1. interstitial B at the (101) twin boundary in C54 TiSi2, 2.49 solute atoms per nm², with a the shortest axis and c the longest: r2SCAN meta-GGA (remark: the solute's site lies off the boundary plane) minimum B–Si separation 2.00 Å, minimum B–Ti separation 2.47 Å, Bader-analysis charge state of the boron solute (negative = electrons gained) -2.39 e, expansion normal to the boundary relative to the clean boundary 0.12 Å